Simulation summary

clean W(110), reaction SiMe2(NMe2)2 → C6H17N2Si* + H* (by C-H scission; SiMe2(NMe2)2 = bis(dimethylamino)dimethylsilane), cell footprint 1.13 nm² by r2SCAN+rVV10 → atoms-in-molecules (AIM) charge of the reacting W atom at the transition state 0.18 e, atoms-in-molecules (AIM) charge of the reacting C atom at the transition state -1.03 e, atoms-in-molecules (AIM) charge of the reacting H atom at the transition state -0.14 e